When LiScPtSi [No. 216] (+1% biaxial strain in the (001) plane) is calculated with DSH, the calculated bandgap energy is 1.31 eV.